Computed values

Compound  Symmetry  Theory  Remark  λ_a at 295 K, electron mean free path from (ρλ)_a/ρ_ph,a [nm]  Electron mean free path λ along b at 295 K, from the ρλ product and the phonon-limited resistivity [nm]  c-axis electron mean free path at 295 K, ρλ/ρ_ph [nm]  Current-weighted electron MFP along a at 295 K [nm]  Electron mean free path along [010], weighted by contribution to the current, at 295 K [nm]  Current-weighted electron MFP along c at 295 K [nm]
YCoSi₂  Cmcm, orthorhombic  PBEsol + Boltzmann transport  the same calculation in r2SCAN missed its lab check  5.39  4.45  5.49  5.97  4.68  5.98